Relaxed structures from a DFT study of a Si vacancy near the interface of Si3N4 on Si(001)

They can include metastable forms and reference structures, such as a clean host or a free molecule. Learned potentials proposed many of the starting structures, and made any amorphous part.

A periodic cell (H18N72Si162, charge -4), relaxed in r2SCAN:
252
Lattice="11.5491 0 0 0 11.5491 0 0.5542 0.4135 28.1478" pbc="T T T"
N 6.828 3.534 0.006
N 11.375 5.014 0.034
Si 6.554 8.948 0.042
N 6.543 10.638 0.104
H 0.111 5.963 0.247
N 4.017 3.93 0.437
N 4.146 0.229 0.549
Si 9.694 0.462 0.788
Si 9.914 4.552 0.967
Si 9.709 8.469 0.965
Si 2.453 3.466 1.126
Si 5.617 3.804 1.208
Si 2.532 11.529 1.222
Si 2.816 7.737 1.335
Si 5.632 11.421 1.403
Si 5.206 7.834 1.545
Si 9.963 2.378 2.217
Si 2.126 5.677 2.352
Si 9.775 6.392 2.366
Si 5.885 5.809 2.515
Si 9.631 10.219 2.471
Si 5.978 1.93 2.576
Si 2.159 9.652 2.572
Si 2.256 1.817 2.69
Si 5.716 9.684 2.922
Si 8.028 2.179 3.723
Si 0.184 6.059 3.712
Si 0.196 2.158 3.789
Si 7.881 6.053 3.773
Si 0.098 9.888 3.771
Si 3.967 5.791 3.902
Si 7.829 9.857 3.945
Si 4.132 1.958 4.053
Si 3.841 9.741 4.22
Si 0.199 4.117 5.131
Si 7.943 4.09 5.14
Si 0.176 0.234 5.202
Si 7.904 0.28 5.224
Si 0.186 7.933 5.164
Si 4.058 3.949 5.332
Si 7.865 7.898 5.252
Si 3.959 7.717 5.351
Si 4.009 0.137 5.486
Si 9.85 4.067 6.547
Si 9.824 0.194 6.605
Si 2.078 4.041 6.606
Si 6.038 4.056 6.605
Si 5.95 7.855 6.635
Si 9.825 7.872 6.574
Si 2.026 0.205 6.701
Si 6.017 0.207 6.685
Si 2.031 7.85 6.653
Si 9.841 2.153 7.939
Si 2.069 2.152 8.013
Si 5.995 2.152 8.008
Si 2.082 5.946 8.01
Si 6.002 5.96 8.02
Si 9.835 5.964 7.966
Si 2.089 9.784 8.003
Si 5.989 9.79 7.995
Si 9.832 9.792 7.961
Si 4.034 2.152 9.337
Si 7.94 2.152 9.34
Si 4.037 9.795 9.342
Si 11.715 2.152 9.381
Si 4.037 5.967 9.351
Si 7.934 5.982 9.381
Si 11.729 5.955 9.384
Si 0.188 9.777 9.383
Si 7.915 9.79 9.351
Si 4.037 0.193 10.661
Si 7.946 0.202 10.667
Si 11.752 0.193 10.692
Si 4.024 4.059 10.737
Si 7.918 4.053 10.746
Si 11.74 4.068 10.775
Si 4.048 7.879 10.755
Si 7.941 7.907 10.779
Si 11.754 7.858 10.788
Si 2.13 0.232 12.046
Si 5.991 0.233 11.963
Si 2.127 4.06 12.144
Si 5.958 4.055 12.079
Si 9.824 4.057 12.132
Si 5.988 7.878 12.117
Si 9.856 11.724 12.066
Si 2.137 7.864 12.176
Si 9.857 7.925 12.195
Si 6.065 9.903 13.346
Si 5.909 2.1 13.391
Si 9.927 2.086 13.405
Si 2.114 9.881 13.424
Si 2.086 2.116 13.471
Si 5.933 5.94 13.513
Si 9.794 5.974 13.526
Si 2.154 5.936 13.607
Si 9.981 9.884 13.562
Si 7.915 1.976 14.582
Si 4.109 10.054 14.618
Si 4.019 2.176 14.843
Si 7.961 9.818 14.761
Si 11.754 1.795 14.886
Si 7.836 5.862 14.904
Si 11.708 5.901 14.905
Si 4.096 5.942 15.053
Si 0.378 9.983 15.055
Si 11.679 3.826 16.027
Si 4.142 8.189 15.951
Si 7.888 3.741 16.072
Si 7.797 7.883 16.147
Si 8.053 11.755 16.093
Si 3.838 0.268 16.195
Si 11.846 7.87 16.196
Si 4.061 3.921 16.485
Si 1.394 11.369 17.04
Si 1.897 4.685 17.249
H 9.698 9.755 17.207
Si 9.81 3.221 17.278
Si 9.777 8.251 17.305
Si 2.317 8.488 17.33
Si 6.007 11.704 17.36
Si 5.909 8.53 17.453
Si 10.035 0.844 17.578
Si 6.163 3.235 17.598
N 1.895 10.029 18.101
N 11.871 0.711 18.232
N 6.039 10.134 18.179
N 6.229 1.563 18.442
N 2.782 7.397 18.605
N 9.752 4.144 18.825
H 6.377 6.631 18.752
N 5.682 7.374 18.75
N 6.623 4.343 18.945
H 6.791 10.09 18.881
N 1.302 4.702 18.973
H 11.583 7.233 18.976
Si 4.207 6.842 19.415
N 4.007 5.12 19.473
Si 8.207 4.083 19.645
Si 1.361 7.345 19.599
Si 9.759 8.623 19.618
N 11.02 9.819 19.595
Si 9.782 11.08 19.576
Si 11.304 4.252 19.65
Si 1.167 10.117 19.683
Si 11.926 1.117 19.985
N 8.587 9.923 20.103
Si 6.396 1.679 20.175
Si 5.353 4.287 20.177
Si 2.444 4.965 20.278
N 11.864 2.778 20.419
N 1.68 8.787 20.547
N 7.803 2.613 20.59
N 10.431 0.591 20.736
N 5.09 2.692 20.694
N 1.563 11.539 20.674
H 3.985 10.233 20.821
N 1.757 6.393 20.918
H 9.828 1.37 20.984
N 9.256 7.68 21.018
N 8.379 5.024 21.099
H 6.034 8.582 21.117
N 10.967 5.002 21.227
N 4.191 7.189 21.199
N 5.979 0.536 21.478
Si 2.623 7.794 21.531
H 6.512 5.755 21.608
Si 8.274 9.113 21.605
N 5.769 5.07 21.675
Si 9.611 6.084 21.681
N 3.064 4.363 21.796
N 6.546 9.146 21.796
N 3.948 10.386 21.831
Si 11.225 3.394 21.903
Si 8.266 3.562 21.974
Si 4.87 1.765 22.122
Si 2.591 11.463 22.13
Si 4.275 5.7 22.191
N 3.158 1.545 22.326
Si 5.662 10.552 22.268
N 9.756 2.767 22.369
H 11.565 8.732 22.412
Si 2.495 3.076 22.784
H 10.95 11.556 22.762
N 11.304 7.975 23.035
N 0.8 2.975 23.101
N 2.426 8.096 23.123
N 8.921 9.487 23.228
N 9.32 6.363 23.429
N 7.967 3.773 23.701
N 8.201 0.919 23.835
N 5.418 2.018 23.787
Si 9.812 8.053 23.812
N 2.061 10.838 23.752
N 10.855 11.49 23.783
Si 9.088 2.389 23.882
N 4.203 5.932 23.899
Si 1.108 7.438 23.902
N 6.019 10.818 23.983
N 1.351 5.792 24.053
H 4.406 7.927 24.239
Si 9.2 11.045 24.151
N 3.045 3.506 24.338
Si 2.651 9.269 24.31
Si 6.566 0.871 24.419
H 0.569 5.273 24.436
Si 8.389 5.286 24.467
Si 2.806 5.187 24.708
N 4.282 8.824 24.699
Si 0.767 11.527 24.731
Si 11.978 2.732 24.755
N 7.038 6.269 24.863
N 10.276 2.49 25.034
Si 4.438 2.777 25.031
Si 5.484 5.618 24.991
N 1.392 8.432 25.313
Si 5.55 9.762 25.274
N 1.276 1.478 25.481
N 10.088 8.383 25.54
N 5.213 4.117 25.758
N 11.947 4.071 25.83
N 8.788 10.82 25.835
N 9.104 4.84 26.003
N 11.878 10.713 26.122
N 6.564 1.004 26.164
Si 10.316 3.693 26.22
Si 11.649 9.034 26.245
N 3.906 1.712 26.278
N 6.971 8.822 26.253
Si 8.805 9.209 26.337
N 2.8 5.327 26.449
Si 6.762 7.059 26.416
N 5.187 6.497 26.542
N 4.746 10.573 26.512
Si 2.284 1.706 26.899
Si 5.025 0.631 26.982
Si 4.424 5.046 27.043
H 4.05 10.025 27
Si 7.991 11.932 27.011
Si 1.399 4.559 27.109
H 10.324 3.245 27.61
N 7.797 6.574 27.649
Si 8.576 5.066 27.669
Si 11.982 11.078 27.805
N 9.029 1.331 27.862
N 2.042 3.172 27.893
H 2.985 8.334 28.05
N 8.832 8.998 28.047
N 11.589 9.249 28.008
N 2.027 11.881 27.963
H 7.715 2.978 28.101
H 8.372 7.306 28.055

A periodic cell (H18N72Si162, charge -4), relaxed in r2SCAN:
252
Lattice="11.5491 0 0 0 11.5491 0 0.5542 0.4135 28.1478" pbc="T T T"
N 6.847 3.548 0.004
Si 6.562 8.955 0.038
N 11.386 5.038 0.051
N 6.544 10.644 0.095
H 0.149 5.964 0.317
N 4.032 3.945 0.438
N 4.148 0.218 0.541
Si 9.702 0.464 0.799
Si 9.913 4.569 0.966
Si 9.713 8.477 0.958
Si 2.47 3.478 1.136
Si 5.633 3.813 1.209
Si 2.536 11.528 1.224
Si 2.814 7.739 1.337
Si 5.633 11.421 1.402
Si 5.206 7.837 1.542
Si 9.952 2.385 2.218
Si 2.122 5.681 2.359
Si 9.76 6.399 2.37
Si 5.879 5.813 2.522
Si 9.621 10.217 2.478
Si 5.971 1.929 2.574
Si 2.149 9.651 2.576
Si 2.25 1.815 2.689
Si 5.705 9.685 2.925
Si 8.014 2.169 3.729
Si 0.168 6.056 3.714
Si 0.183 2.152 3.79
Si 7.868 6.05 3.786
Si 0.084 9.884 3.775
Si 3.955 5.788 3.909
Si 7.814 9.848 3.957
Si 4.12 1.941 4.052
Si 3.827 9.734 4.227
Si 0.165 4.107 5.13
Si 7.91 4.076 5.146
Si 0.145 0.226 5.211
Si 7.874 0.272 5.244
Si 0.149 7.927 5.171
Si 4.022 3.931 5.325
Si 7.83 7.887 5.274
Si 3.925 7.71 5.363
Si 3.983 0.129 5.502
Si 9.815 4.051 6.55
Si 9.79 0.185 6.626
Si 2.039 4.018 6.601
Si 5.991 4.027 6.598
Si 9.791 7.86 6.595
Si 1.991 0.197 6.715
Si 5.986 0.191 6.713
Si 1.989 7.84 6.665
Si 5.908 7.836 6.656
Si 2.013 2.143 8.032
Si 5.937 2.145 8.032
Si 9.798 2.148 7.959
Si 2.02 5.915 8.005
Si 5.927 5.915 8.011
Si 9.789 5.939 7.976
Si 2.034 9.771 8.019
Si 5.939 9.767 8.019
Si 9.783 9.781 7.986
Si 3.967 2.139 9.366
Si 11.664 2.14 9.417
Si 7.886 2.152 9.355
Si 3.955 5.906 9.354
Si 7.861 5.928 9.357
Si 11.683 5.895 9.4
Si 3.975 9.798 9.366
Si 7.861 9.761 9.379
Si 11.686 9.774 9.412
Si 3.9 0.196 10.709
Si 7.874 0.201 10.668
Si 11.681 0.186 10.735
Si 3.99 7.836 10.712
Si 3.888 4.023 10.806
Si 7.875 4.049 10.785
Si 11.683 4.032 10.849
Si 7.86 7.818 10.763
Si 11.707 7.815 10.766
Si 5.897 0.236 11.938
Si 9.759 0.209 12.083
Si 5.873 4.063 12.063
Si 2.106 7.827 12.131
Si 5.899 7.825 12.111
Si 9.786 7.774 12.135
Si 2.005 0.343 12.165
Si 9.769 3.959 12.216
Si 2.017 3.941 12.312
Si 5.78 2.12 13.346
Si 2.065 9.855 13.316
Si 5.971 9.872 13.278
Si 9.809 9.767 13.358
Si 9.942 2.027 13.571
Si 2.108 5.936 13.611
Si 5.871 5.905 13.56
Si 9.818 5.898 13.609
Si 1.658 2.112 13.933
Si 7.807 2.008 14.47
Si 4.039 10.036 14.565
Si 7.865 9.745 14.668
Si 11.733 9.818 14.719
Si 3.906 2.197 14.793
Si 7.81 5.836 14.91
Si 11.77 5.901 15.035
Si 4.015 5.926 15.108
Si 11.809 0.396 15.673
Si 0.328 3.614 15.78
Si 7.892 11.734 15.909
Si 7.901 3.718 16.032
Si 4.126 8.228 15.958
Si 4.049 0.29 16.129
Si 7.767 7.864 16.128
Si 11.841 7.994 16.216
Si 4.021 3.795 16.556
Si 9.842 0.691 17.107
Si 9.916 3.137 17.109
H 9.623 9.799 17.125
Si 9.747 8.303 17.266
Si 1.982 11.794 17.305
Si 5.917 8.544 17.448
Si 2.348 8.7 17.355
Si 6.071 11.695 17.36
Si 6.2 3.235 17.59
Si 1.811 3.314 17.63
N 6.086 10.136 18.192
N 2.102 10.266 18.226
N 1.625 1.64 18.428
N 6.294 1.56 18.43
N 2.793 7.461 18.534
H 6.381 6.65 18.746
N 5.686 7.393 18.747
N 9.862 3.982 18.773
N 6.687 4.352 18.91
N 1.364 4.531 18.883
H 11.592 7.186 18.882
H 6.864 10.092 18.863
Si 9.958 11.179 19.278
N 4.052 5.125 19.423
Si 4.198 6.857 19.381
N 11.145 9.894 19.423
Si 1.369 7.346 19.501
Si 8.283 4.06 19.58
Si 9.837 8.729 19.558
Si 11.36 4.248 19.68
Si 1.255 10.159 19.747
Si 0.795 1.375 19.975
Si 5.417 4.328 20.146
N 8.764 10.098 20.056
N 10.682 0.871 20.172
Si 6.444 1.702 20.163
Si 2.49 4.899 20.206
H 10.062 1.666 20.282
N 1.637 8.745 20.531
N 7.864 2.622 20.557
N 0.528 2.93 20.608
N 5.148 2.736 20.679
N 1.764 6.338 20.779
H 4.008 10.24 20.844
N 1.601 11.547 20.775
H 6.171 8.731 20.943
N 8.427 5.052 21.01
N 9.318 7.782 20.953
N 10.974 5.073 21.21
N 4.17 7.191 21.17
N 6.014 0.584 21.473
Si 2.585 7.728 21.495
Si 8.377 9.249 21.533
N 5.811 5.127 21.64
H 6.526 5.841 21.571
Si 9.614 6.159 21.62
N 6.646 9.245 21.687
N 3.104 4.387 21.776
Si 8.326 3.601 21.922
N 4.006 10.412 21.851
Si 11.27 3.495 21.981
Si 4.91 1.817 22.115
Si 4.299 5.714 22.169
Si 5.72 10.593 22.245
Si 2.663 11.491 22.179
N 3.194 1.589 22.326
N 9.806 2.791 22.337
H 11.601 8.733 22.401
Si 2.518 3.119 22.789
H 11.033 11.575 22.766
N 11.317 7.985 23.023
N 2.418 8.088 23.086
N 0.833 3.056 23.174
N 8.974 9.559 23.187
N 9.291 6.425 23.367
N 8.003 3.82 23.644
N 8.232 0.957 23.824
N 5.451 2.043 23.787
Si 9.116 2.429 23.848
Si 9.818 8.098 23.781
N 2.109 10.855 23.771
N 10.901 11.533 23.777
N 4.223 5.949 23.882
Si 1.112 7.446 23.905
N 6.064 10.832 23.964
N 1.361 5.802 24.066
Si 9.235 11.09 24.143
H 4.445 7.936 24.19
N 3.086 3.534 24.338
Si 2.676 9.263 24.278
Si 6.597 0.891 24.412
Si 8.395 5.332 24.427
H 0.599 5.288 24.497
Si 2.831 5.208 24.711
N 4.311 8.83 24.653
Si 0.808 11.55 24.741
Si 11.992 2.758 24.796
N 7.043 6.301 24.846
N 10.284 2.523 25.024
Si 4.468 2.799 25.036
Si 5.496 5.641 24.985
Si 5.569 9.776 25.247
N 1.41 8.451 25.297
N 1.298 1.5 25.496
N 10.096 8.408 25.513
N 5.239 4.141 25.761
N 8.809 10.843 25.82
N 11.946 4.093 25.869
N 9.105 4.882 25.969
N 11.892 10.729 26.117
N 6.58 1.012 26.157
Si 10.303 3.726 26.212
N 6.984 8.844 26.234
Si 11.663 9.051 26.233
N 3.928 1.733 26.28
Si 8.816 9.23 26.322
Si 6.771 7.084 26.404
N 2.815 5.343 26.452
N 5.196 6.521 26.533
N 4.748 10.585 26.475
Si 2.308 1.725 26.912
Si 5.038 0.634 26.975
Si 4.442 5.066 27.045
H 4.061 10.031 26.969
Si 8.002 11.941 27.01
Si 1.414 4.582 27.132
H 10.251 3.251 27.59
N 7.799 6.592 27.64
Si 8.583 5.088 27.651
Si 11.99 11.09 27.804
N 9.04 1.328 27.87
N 2.062 3.189 27.901
H 8.38 7.321 28.044
N 8.841 9.012 28.031
N 11.592 9.259 27.996
N 2.037 11.892 27.961
H 7.739 2.993 28.105
H 2.979 8.332 28.052

A periodic cell (H18N72Si162, charge -3, net moment 1 μB), relaxed in r2SCAN:
252
Lattice="11.5491 0 0 0 11.5491 0 0.5542 0.4135 28.1478" pbc="T T T"
N 6.833 3.529 0.015
N 11.38 5.011 0.042
Si 6.553 8.943 0.035
N 6.547 10.633 0.108
H 0.102 5.969 0.232
N 4.018 3.932 0.44
N 4.149 0.226 0.553
Si 9.701 0.458 0.783
Si 9.917 4.549 0.967
Si 9.71 8.464 0.961
Si 2.456 3.465 1.125
Si 5.618 3.805 1.209
Si 2.537 11.528 1.225
Si 2.816 7.739 1.338
Si 5.638 11.42 1.402
Si 5.208 7.838 1.548
Si 9.964 2.375 2.215
Si 2.127 5.679 2.353
Si 9.774 6.39 2.366
Si 5.884 5.813 2.513
Si 9.633 10.213 2.47
Si 5.981 1.93 2.577
Si 2.164 9.655 2.58
Si 2.261 1.821 2.695
Si 5.72 9.689 2.925
Si 8.029 2.187 3.726
Si 0.186 6.072 3.711
Si 0.2 2.17 3.791
Si 7.879 6.065 3.775
Si 0.1 9.901 3.772
Si 3.969 5.797 3.903
Si 7.831 9.868 3.949
Si 4.138 1.963 4.058
Si 3.847 9.754 4.225
Si 0.197 4.131 5.13
Si 7.941 4.103 5.139
Si 0.175 0.247 5.202
Si 7.904 0.292 5.229
Si 0.18 7.947 5.162
Si 4.061 3.959 5.333
Si 3.961 7.728 5.349
Si 7.865 7.91 5.252
Si 4.013 0.149 5.495
Si 9.845 4.09 6.544
Si 9.823 0.214 6.608
Si 2.076 4.061 6.601
Si 6.04 4.074 6.605
Si 2.031 7.872 6.647
Si 5.952 7.874 6.632
Si 9.822 7.892 6.576
Si 2.025 0.226 6.701
Si 6.023 0.221 6.692
Si 9.838 2.177 7.937
Si 2.064 2.174 8.011
Si 6.001 2.172 8.008
Si 2.077 5.966 8.007
Si 6.004 5.982 8.018
Si 9.832 5.987 7.968
Si 2.086 9.802 8.002
Si 5.996 9.803 8.001
Si 9.83 9.813 7.965
Si 4.034 2.178 9.326
Si 7.942 2.178 9.346
Si 4.037 5.998 9.342
Si 4.04 9.82 9.337
Si 11.711 2.178 9.379
Si 7.933 6.01 9.388
Si 11.725 5.98 9.383
Si 0.186 9.798 9.383
Si 7.919 9.811 9.366
Si 4.036 0.222 10.65
Si 7.944 0.232 10.674
Si 11.745 0.217 10.684
Si 4.027 4.091 10.718
Si 4.047 7.909 10.749
Si 7.919 4.084 10.752
Si 11.734 4.095 10.771
Si 7.952 7.928 10.8
Si 11.752 7.883 10.791
Si 2.127 0.264 12.029
Si 5.981 0.266 11.965
Si 9.855 0.194 12.068
Si 2.13 4.097 12.121
Si 5.952 4.083 12.075
Si 9.826 4.079 12.141
Si 5.983 7.915 12.117
Si 2.137 7.913 12.17
Si 9.872 7.944 12.225
Si 6.055 9.937 13.346
Si 5.906 2.135 13.398
Si 9.918 2.104 13.405
Si 2.075 2.159 13.437
Si 2.101 9.926 13.427
Si 5.956 5.968 13.505
Si 2.161 5.975 13.582
Si 9.81 5.981 13.56
Si 9.971 9.919 13.583
Si 7.906 1.983 14.586
Si 4.098 10.111 14.611
Si 3.988 2.209 14.828
Si 7.941 9.847 14.766
Si 11.772 1.816 14.85
Si 7.841 5.879 14.923
Si 11.746 5.935 14.916
Si 4.113 6.007 15.011
Si 0.37 10.049 15.072
Si 4.145 8.242 15.933
Si 11.708 3.832 16.018
Si 7.893 3.747 16.074
Si 7.786 7.91 16.146
Si 7.997 11.771 16.112
Si 3.8 0.312 16.207
Si 11.833 7.923 16.178
Si 4.073 3.988 16.456
Si 1.396 11.393 17.061
H 9.7 9.766 17.197
Si 9.822 3.191 17.282
Si 9.767 8.261 17.301
Si 2.319 8.501 17.312
Si 5.96 11.726 17.355
Si 10.018 0.787 17.547
Si 1.931 3.76 17.494
Si 5.899 8.552 17.453
Si 6.168 3.26 17.619
N 1.911 10.035 18.091
N 6.01 10.155 18.179
N 11.9 0.716 18.254
N 6.203 1.588 18.437
N 2.774 7.345 18.533
N 5.663 7.377 18.727
N 9.766 4.109 18.831
H 6.393 6.671 18.775
H 11.583 7.182 18.924
H 6.763 10.122 18.879
N 6.641 4.351 18.957
N 1.327 4.604 18.963
Si 4.195 6.819 19.386
N 4.021 5.092 19.46
Si 1.363 7.314 19.541
Si 9.758 8.611 19.617
N 11.023 9.802 19.58
Si 9.784 11.065 19.563
Si 8.221 4.07 19.657
Si 11.306 4.216 19.676
Si 1.169 10.105 19.673
Si 11.933 1.098 19.997
N 8.589 9.91 20.097
Si 6.392 1.679 20.177
Si 5.37 4.289 20.191
Si 2.462 4.931 20.268
N 11.861 2.751 20.451
N 1.687 8.749 20.494
N 7.807 2.601 20.592
N 10.428 0.57 20.728
N 5.099 2.697 20.709
N 1.561 11.511 20.687
H 3.981 10.213 20.824
N 1.747 6.358 20.862
H 9.827 1.349 20.982
N 9.255 7.666 21.014
N 8.389 5.008 21.107
H 6.037 8.584 21.101
N 10.973 4.984 21.236
N 4.172 7.17 21.174
N 5.977 0.529 21.473
Si 2.6 7.761 21.502
H 6.512 5.772 21.617
Si 8.275 9.104 21.602
N 5.776 5.08 21.682
Si 9.617 6.075 21.686
N 3.068 4.356 21.799
N 6.547 9.137 21.79
N 3.95 10.376 21.833
Si 11.224 3.375 21.924
Si 8.269 3.548 21.983
Si 4.871 1.758 22.127
Si 2.595 11.452 22.132
Si 4.273 5.698 22.19
N 3.158 1.538 22.325
Si 5.662 10.543 22.265
N 9.754 2.748 22.381
H 11.555 8.733 22.423
Si 2.497 3.067 22.789
H 10.953 11.544 22.765
N 11.296 7.958 23.024
N 0.803 2.966 23.117
N 2.412 8.084 23.095
N 8.921 9.477 23.227
N 9.32 6.352 23.432
N 7.966 3.763 23.709
N 8.201 0.908 23.84
N 5.419 2.009 23.791
Si 9.809 8.042 23.813
N 2.063 10.828 23.751
N 10.858 11.48 23.786
Si 9.086 2.378 23.894
N 4.202 5.93 23.898
Si 1.102 7.424 23.891
N 1.35 5.779 24.047
N 6.018 10.809 23.982
H 4.404 7.914 24.236
Si 9.202 11.035 24.152
N 3.05 3.5 24.341
Si 2.647 9.254 24.288
Si 6.566 0.86 24.421
H 0.569 5.26 24.432
Si 8.388 5.278 24.471
Si 2.806 5.181 24.708
N 4.276 8.815 24.688
Si 0.772 11.518 24.732
Si 11.978 2.722 24.767
N 7.039 6.264 24.866
N 10.275 2.479 25.045
Si 4.441 2.772 25.035
Si 5.484 5.616 24.991
N 1.391 8.42 25.299
Si 5.541 9.755 25.27
N 1.278 1.468 25.489
N 10.09 8.374 25.541
N 5.214 4.114 25.76
N 11.946 4.064 25.837
N 8.793 10.813 25.838
N 9.104 4.835 26.008
N 11.887 10.7 26.122
N 6.565 0.993 26.166
Si 10.316 3.688 26.226
Si 11.654 9.023 26.24
N 3.909 1.709 26.284
N 6.971 8.817 26.261
Si 8.809 9.202 26.338
N 2.799 5.322 26.449
Si 6.762 7.053 26.419
N 5.186 6.495 26.542
N 4.744 10.564 26.514
Si 2.287 1.701 26.904
Si 5.026 0.623 26.983
Si 4.424 5.044 27.042
H 4.032 10.023 26.987
Si 7.994 11.924 27.011
Si 1.401 4.555 27.113
H 10.321 3.243 27.618
Si 8.576 5.062 27.671
N 7.793 6.567 27.657
Si 11.987 11.069 27.803
N 9.029 1.323 27.868
N 2.043 3.169 27.9
N 8.833 8.99 28.05
N 11.592 9.24 28.007
N 2.029 11.876 27.972
H 7.717 2.972 28.109
H 8.371 7.3 28.058
H 2.985 8.339 28.054
